Calculated properties

| Formula | Space group | Case | Theory | Remark | Calculated band gap [eV] | observed |
|---|---|---|---|---|---|---|
| MgAl₄As₄S | R3m, rhombohedral | - | DFT-HSE06 | - | 1.95 | - |
| TlBiSi₂O₆ | C2/c, monoclinic | - | DFT-HSE06 | - | 4.15 | - |
| SrHfTeO₆ | P312, trigonal | - | DFT-HSE06 | - | 4.61 | - |
| Rb₂NaGdH₆ | Fm3̄m, cubic | - | DFT-HSE06 | - | 3.57 | - |
| KNa₃Sn₄O₄F₁₂ | Pmc2₁, orthorhombic | - | DFT-HSE06 | - | 4.85 | - |
| KDySe₂ | R3̄m, rhombohedral | - | DFT-HSE06 | 4f levels left out | 2.70 | - |
| Ba3Sr3ScInIr2O12 | R32 | - | DFT-HSE06 | - | 2.98 | - |
| tin(II) oxide (SnO) | Pca2₁, orthorhombic | - | DFT-HSE06 | - | 2.39 | SnO (P4/nmm): band gap 0.7 eV (indirect, optical absorption) |
| Ca17CuMo5ReO36 | P1 | - | DFT-HSE06 | - | 1.75 | - |
| SbAsSeS2 | P21/c | - | r²SCAN+D4 | - | 1.74 | - |
| Sr₂CdS₃ | P3̄m1, trigonal | - | r²SCAN+rVV10 | - | 2.94 | - |
| CsIr₄Al₃Sb | P4/nmm, tetragonal | - | DFT-HSE06 | - | 0.00 | - |
| LiIn2AlSb2Te2 | P-421m | - | DFT-HSE06 | - | 1.27 | - |
| Sr₄YAlO₆Cl₂ | Pmma, orthorhombic | - | DFT-HSE06 | - | 5.31 | - |
| InAl₃Sb₄ | Pmn2₁, orthorhombic | - | an optimally tuned hybrid with spin-orbit coupling | - | 1.25 | - |
| Li₂Bi₂GaO₅(OH)₅ | P1, triclinic | - | DFT-HSE06 | - | 3.12 | - |
| Co₃Rh | C2/m, monoclinic | - | DFT-r2SCAN | - | 0.00 | - |
| Ca3TeO6 | Ia-3 | no spin | r²SCAN+rVV10 | - | 2.21 | - |
| GeSi₄C₅ | I4̄, tetragonal | - | r²SCAN+rVV10 | - | 1.77 | - |
| Sc₂Mg₁₃Si | P2₁/m, monoclinic | - | DFT-r2SCAN | - | 0.00 | - |
| PdGe₁₁O₂₄ | C2/c, monoclinic | - | r²SCANh | - | 3.33 | - |
| Ba₇H₁₂F₂ | P6̄, hexagonal | - | DFT-r2SCAN | - | 3.77 | - |
| La2CdAsP3 | P21 | - | G0W0 with spin-orbit coupling | - | 0.40 | - |
| Ga₅SbAs₄ | I4̄, tetragonal | - | G0W0 with spin-orbit coupling | - | 1.07 | - |
| Na₂BaPb₂TeSe₃ | R3m, rhombohedral | - | HSE06 with spin-orbit coupling | - | 1.51 | - |
| Ba₁₆HgHf₃O₂₄ | P1̄, triclinic | - | r²SCAN0 | - | 2.58 | - |
| Li₂CaLuMgGaN₄ | P2₁/m, monoclinic | - | DFT-HSE06 | - | 3.14 | - |
| LTA-type zeolite silicon(IV) oxide | - | - | DFT-r2SCAN | - | 6.37 | SiO2 (amorphous, fused silica): band gap 9.0 eV (298 K) |
| Rb₃Rh₂I₉ | R3m, rhombohedral | - | DFT-HSE06 | - | 1.74 | - |
| RhTa₇Nb₇TcO₄₀ | Cm, monoclinic | - | r²SCANh | - | 2.12 | - |
| SrSnAs2 | Fdd2 | - | r²SCANh | - | 1.50 | - |
| Ti₁₃W₂O₃₂ | C2, monoclinic | - | DFT-HSE06 | - | 3.94 | - |